DFT results

Zr2TiAl3 (space group P63/mmc), (10-10)-oriented surface, 9.3 Å film
functional: HSE03
remark: doubtful: it includes the strain energy of another functional's geometry
surface energy: 1.73 J/m2

InGa4NAs4 (space group R3m), (11-20)-oriented surface, 5.9 Å film
functional: LDA
remark: doubtful: it includes the strain energy of another functional's geometry
surface energy: 0.82 J/m2

LaFe2PN (space group Cmcm), (1 0 0)-oriented surface, 3.7 Å film
functional: AM05
remark: doubtful: it includes the strain energy of another functional's geometry
surface energy: 1.87 J/m2

IrRh2Co4 (space group C2/m), (100) surface, 12.7 Å film
functional: PBEsol
surface energy: 2.69 J/m2